1. BaHfF6 (barium hexafluorohafnate) (Cmme, #67): DFT-r2SCAN (remark: has imaginary modes) frequency of the highest polar LO mode 557 cm⁻¹
2. O13Ti7 (P-1, #2): r2SCAN+U and HSE06 electronic part of the relative permittivity (ε_el) 6.43, ionic permittivity 35.3, RI 2.54, birefringence magnitude 0.508, below-gap reflectance 0.189, electronic polarizability α_e 32.8 Å³ per formula unit
3. Be3Mn4O12SSi3 (P-43n, #218), at 600 kelvin: r2SCAN+U size of cubic forces relative to harmonic forces in per cent for classical thermal motion 21, percentage contribution of four-phonon processes to the scattering of heat-carrying phonons 9, off-diagonal contribution to lattice thermal conductivity in percent 12
4. C14H18Ag2I4N2 (P-1, #2), carbon 1s core state: DFT-HSE06 core-level binding energy referenced to the VBM 284.13 eV
5. AgCu2SbSe4 (I-42m, #121): DFT-r2SCAN (remark: may be too low, without LO-TO splitting) phonon cutoff frequency 221 cm⁻¹
6. TeSe2 (C2): r2SCAN and r2SCAN+rVV10 (remark: signs depend on the cell's orientation) electrooptic constant r52 1.52 pm/V, electrooptic constant r41 0.49 pm/V
7. 12R-Ba4O12Ru3Zr: DFT-r2SCAN u_rms,∥c(O, 298 K) 0.091 angstrom, r.m.s. amplitude of thermal vibration of O transverse to the c-axis at T = 298 K 0.093 angstrom
8. Au2CuPS4 (P1, #1), at 300 kelvin: DFT-r2SCAN size of cubic forces relative to harmonic forces in per cent for classical thermal motion 20, percentage contribution of four-phonon processes to the scattering of heat-carrying phonons 23, off-diagonal contribution to lattice thermal conductivity in percent 17